cyclic surface species cyclo[C(CC)CCCHCH] on the mixed aluminum/ruthenium-terminated RuAl(110) face by optB88-vdW//rev-vdW-DF2 (remark: the same calculation in rev-vdW-DF2 missed its lab check) → ΔEf [CH4(g)/H2(g) reference] 8.95 eV
O_i defect in amorphous In-Ga-Zn oxide, cation ratio In:Ga:Zn = 4:1:1, at a site where it rests at charge 0 as a peroxide ion, with O bonded to Zn at 2.08 Å, In at 2.16 Å, and O bonded to In at 2.18 Å, In at 2.31 Å, Zn at 2.36 Å, Fermi level at the conduction band minimum, against ½O2 by HSE06 hybrid DFT (remark: a learned potential made the glass; not checked against measurements, and a related check on crystals missed; one site in one model) → energy required to form the defect in charge state -2 -0.47 eV
C interstitial near the SiO2/4H-SiC(1-100) interface, 1.0 Å into the amorphous SiO2 from interface 2, bonded to 1 C + 3 Si at charge +2, bonded to 1 C + 2 Si at charge -2, Fermi level at the VBM of 4H-SiC, against graphite by HISS (remark: one site in one model; not checked against measurements) → formation energy of the +1 charge state 0.82 eV, formation energy of the -1 charge state 5.64 eV
interstitial In near the interface of amorphous SiO2 on amorphous InGaZnO4 (model 2), 0.6 Å into the amorphous SiO2 from interface 1, bonded to 6 O at charge +3, bonded to 6 O at charge +1, Fermi level at the VBM of amorphous InGaZnO4, against tetragonal In by r2SCAN meta-GGA (remark: one site in one model; includes a wider rearrangement of the stack; not converged with the cell's size; not checked against measurements) → formation energy of the +3 charge state -4.96 eV
Cu(CH3N(CH3)CH2C(CH3)O)(dmap) adsorbed on Al/Cu-terminated θ-CuAl2(101), dmap: 1-dimethylamino-2-propoxide by rev-vdW-DF2 (remark: this method missed its lab check; a bond is so stretched that an adsorbate may be little more than its pieces) → formation energy (reference states: Cu(s), CH4(g), H2O(g), NH3(g), H2(g)) 7.32 eV
Rh(C2H4)Cp adsorbed on Rh(100) by rev-vdW-DF2 (remark: this method missed its lab check; a bond is so stretched that an adsorbate may be little more than its pieces; a pose with a barely broken bond is lower; some starts fell apart, so it may be short-lived) → reaction energy of formation from solid rhodium, gaseous CH4 and gaseous H2 5.10 eV
Ni(tmeda)Cl adsorbed on Al-terminated Ni2Al3(10-11), tmeda: tetramethylethylenediamine by r²SCAN+rVV10//rev-vdW-DF2 (remark: the same calculation in rev-vdW-DF2 missed its lab check) → formation energy (reference states: Ni(s), CH4(g), NH3(g), HCl(g), H2(g)) 2.16 eV
atomic oxygen on Ru(0001) at a preadsorbed hfac coverage of 1.3 nm⁻², 1.59 nm² cell, hfac: hexafluoroacetylacetonate by RPBE//rev-vdW-DF2 (remark: the same calculation in rev-vdW-DF2 missed its lab check on clean surfaces) → ΔEf [H2O(g)/H2(g) reference] -0.25 eV